DFT results

amorphous oxide with a metal composition of In:Ga:Zn = 2:1:3, O atom (bonded to 2 In and 1 Zn; 3.36 Å from the defect) at an O vacancy (charge +2; the missing O was bonded to 2 In and 1 Zn; nearest metals Zn at 2.3 Å, In at 2.3 Å, In at 2.8 Å, In at 3.1 Å and In at 3.2 Å) by r²SCAN (remark: such values missed their lab check; a learned potential made the glass) -> oxygen-17 quadrupolar coupling C_Q 5.73 MHz, EFG tensor asymmetry 0.76
R3m phase of InGaZnO4 with zirconium impurities occupying 4% of the zinc lattice sites (4.9×10²⁰ per cm³), host crystal with unmixed Ga and Zn layers at its undoped r2SCAN lattice constants, regularly spaced neutral dopants, without spin-orbit effects by LAK on r²SCAN geometries (remark: not checked against measurements) -> number of free electrons donated by each dopant atom 2
a shorted capacitor of wurtzite Zn0.67Mg0.33O (0001) between Mo-ended MoN(0001) electrodes, 8 cation planes thick, ordered alloy with zigzag chains of the rarer cation, NiAs-type MoN strained to fit the film, single domain by RPBE on r²SCAN+rVV10 geometries (remark: the same calculation in r2SCAN+rVV10 missed its lab check; an interface reacted; carriers spilled into the film in r2SCAN+rVV10, so barriers and fields reflect a pinned band edge, not the interface; includes any change in the interface's bonding) -> ferroelectric modulation of the electron barrier height (polarisation away from minus towards the electrode) 0.41 eV
ordered Hf0.5Zr0.5O2 (Pc), pair made of La incorporated on the Zr sublattice and Y incorporated on the Zr sublattice, polar orthorhombic phase, Hf and Zr in alternate (001) planes, charge -1, spin 1/2, about C1 symmetry, nucleus: O with 1 Hf at 2.06 Å, 1 O at 2.12 Å, 1 Y at 2.23 Å and 1 La at 2.29 Å, with the most spin by HSE (remark: this charge is never the stable one) -> ¹⁷O Fermi contact term -58.5 MHz, electron–nuclear dipolar coupling constant T for ¹⁷O (A∥ = A_iso + 2T) -89.7 MHz, ¹⁷O quadrupole coupling constant -9.79 MHz, asymmetry parameter of the electric-field-gradient (EFG) tensor 0.30, spin density integrated over the atom's Voronoi cell 0.551 electrons, l = 0 projected spin population in the atom's PAW sphere 0.011 electrons
gas-phase ion-pair formation e⁻ + Pd(OH)(dmap) → Pd(dmap)⁺ + OH⁻ + e⁻, dmap: 1-dimethylamino-2-propoxo by B2GP-PLYP-D3(BJ)//ωB97X-D3(BJ) (remark: not checked against measurements) -> thermodynamic threshold energy at 0 K 7.81 eV
unmodified (-111) face of monoclinic-phase ZrO2, etch step *OH + *OH → *O + H2O(g) (H2O forming from OH and a neighbouring OH; once the site has reacted with 2 HF), surface unit cell of 1.33 nm² by r²SCAN+rVV10 (remark: not checked against measurements; other bonds change too; the initial surface may have a lower form) -> E_rxn to the separated products, best site found 1.35 eV
reaction SiHCl3* → SiCl3* + H* on Ni-terminated δ-Ni2Si(100) (axes b < a < c) precovered with 13.4 Si per nm², 1.05 nm² surface supercell by optB88-vdW//rev-vdW-DF2 (remark: not checked against measurements; the surface itself rearranges) -> reaction energy for separately adsorbed reactants and products -1.18 eV
α-cristobalite SiO2(101) with 4.9 Q³ silanols/nm², C atom (in C4H12NO3Si; bonded to 3 H and C; C-C 1.51 Å) of the adsorbed product of the step O-SiH2(NEt2)* + O3 → O-SiH2(NEtCHMe-OOOH)* (earlier: SiH2(NEt2)2 binds at O-H and loses NEt2 as HNEt2), 0.61 nm⁻² coverage by r²SCAN+rVV10 (remark: the product may have lower forms) -> d(C–H) 1.09 Å, height above the topmost non-hydrogen atom of the adsorbate-free surface 4.1 Å